Calculated properties

When MgHg2Te3 in Cc (temperature: 300) is calculated with DFT-PBEsol, the PBEsol phonon thermal conductivity in the c direction at room temperature from the Boltzmann transport equation is 0.80 W/(m·K).